| compound | system | method | remark | direct multiphonon electron capture cross-section at 300 K, charge state 0 [cm²] |
|---|---|---|---|---|
| 3C-silicon carbide | iron atom occupying a silicon lattice site, M_tot = 4 μ_B at q = 0, M_tot = 5 μ_B at q = -1 | HISS + one-dimensional multiphonon theory with HSE06 coupling | other routes probably dominate; such values missed their lab check badly, and real capture can be far faster | 3.2e-22 |